First-principles data

HISS gives N on O's site in amorphous In-Zn oxide (In:Zn = 1:1) (at an O site originally bonded to In at 2.08 Å, In at 2.09 Å, In at 2.26 Å, In at 2.33 Å, Fermi level at the conduction band minimum, against ½N2 and ½O2) (remark: a learned potential made the glass; not checked against measurements, and a related check on crystals missed; a single hole may be bound too weakly; one site in one model) a formation energy (charge 0) of 5.25 eV.
HISS gives the chlorine-on-oxygen substitutional defect in amorphous indium-gallium-zinc oxide (In:Ga:Zn molar ratio of 1:3:2) (mean over sites, Fermi level at the conduction band minimum, against ½Cl2 and ½O2) (remark: a learned potential made the glass; not checked against measurements; some of its traps are shallow in r2SCAN, and may ionise in a larger cell) a formation energy (charge -1) of 2.88 eV.
optB88-vdW//rev-vdW-DF2 predicts that atomic H adsorbed on Ru/Si-terminated CsCl-type RuSi(110) precovered with 1.2 dmbd per nm² (1.7 nm² cell, dmbd: 2,3-dimethylbutadiene) (remark: the same calculation in rev-vdW-DF2 missed its lab check on clean surfaces) has a formation energy (against H2(g)) of -0.26 eV.
HSE06 gives an O vacancy near the interface of HfO2/SiO2 on Si(001) (4.5 Å into the amorphous HfO2 from interface 2, the first interface of SiO2 with HfO2, at a site bonded to 3 Hf, Fermi level at the VBM of Si, against O2 molecules) (remark: one site in one model; not converged with the cell's size; a lower structure may be missing; not checked against measurements) a formation energy (charge +2) of 3.48 eV.
r2SCAN+rVV10//rev-vdW-DF2 predicts that H(ads) on Mo(110) predosed with Si to 14.3 atoms per nm² (1.75 nm² cell) (remark: the same calculation in rev-vdW-DF2 missed its lab check on clean surfaces; the surface itself rearranges) has a formation energy (against H2(g)) of -0.48 eV.
HSE06 gives one added water molecule (whole or as two hydroxyls) in amorphous In-Ga oxide (In:Ga = 1:2) (at a site beside a void where it rests at charge 0 as two hydroxyls, with O bonded to Ga at 1.97 Å, In at 2.20 Å, In at 2.64 Å, and O bonded to Ga at 1.90 Å, Ga at 1.97 Å, Fermi level at the conduction band minimum, against water vapour) (remark: a learned potential made the glass; not checked against measurements, and a related check on crystals missed; without dispersion; one site in one model) a formation energy (charge 0) of -0.80 eV.
r²SCAN gives an interstitial H atom near the interface of a HfO2 layer on Si(001) (3.7 Å into the Si from interface 1, the upper (001) face of Si against HfO2, bonded to 2 Si at charge +1, bonded to 1 Si at charge -1, Fermi level at the VBM of Si, against H2 molecules) (remark: one site in one model; not checked against measurements) a formation energy (charge +1) of 0.94 eV and a formation energy (charge 0) of 1.45 eV.
rev-vdW-DF2 predicts that CHCHO on Ru(10-11) (remark: this method missed its lab check) has a formation energy (against CH4(g), H2O(g) and H2(g)) of 1.41 eV.